tetragonal AuInMgTi (P4mm)
functional: r2SCAN
EFG Vzz (Mg): 0.31 ×10²¹ V/m²
Mg quadrupolar asymmetry parameter ηQ: 0.17
magnitude of the Mg quadrupole coupling constant: 1.49 MHz
Mg NQR frequency ν_NQR (highest line): 0.443 MHz
EFG Vzz (Ti): 1.35 ×10²¹ V/m²
Ti quadrupolar asymmetry parameter ηQ: 0.11